Mg$_4$Sn$_3$GeP$_8$ [P1] | PET-MAD-S 1.6 (machine-learned potential) | atomic volume: 24.5 A^3/atom